Task: estimate the r2SCAN+rVV10 result for Fr<sub>2</sub>NaSb in P6<sub>3</sub>/mmc.
Answer: hole eff. mass (ab plane) 2.5 m₀ and c-axis hole effective mass 7.3 m₀